r2SCAN+D3(BJ)-ATM run on trigonal ScCu2GaO4 (P-3m1) finished: effective mass of electrons = 0.50 m₀
HISS run on monoclinic Ga2SbS (C2/m) finished: near-Fermi-level density of states (DOS, window half-width ≈ 0.4 eV) = 0.292 states/eV per atom
r2SCAN meta-GGA run on orthorhombic LuNbO4 (Cmc2_1) finished: hole effective mass (harmonic mean over directions) = 1.893 m₀, highest Γ-point phonon frequency of the simulation cell = 894.2 cm-1
PET-OMAD-S (machine-learned potential) run on tetragonal ScTiV2P2 (I4mm) finished: lowest Γ-point phonon frequency excluding acoustic modes (imaginary reported as negative) = 193.5 cm-1